A surface Ru atom (bonded to 4 H and 9 Ru; 0.1 Å above the adsorbate-free surface's top heavy atom) beside intact adsorbed O2 on Ru(0001), with a full layer of H in fcc hollows (coverage 0.99 per nm²) was studied in r2SCAN+rVV10 (remark: at best metastable, as a reacted form is lower; a bond of the surface opens), where its minimum Ru–H bond length equals 1.59 Å, its max. Ru-H bond distance equals 1.80 Å, its shortest Ru–Ru bond equals 2.70 Å and its length of the longest ruthenium–ruthenium bond equals 2.76 Å.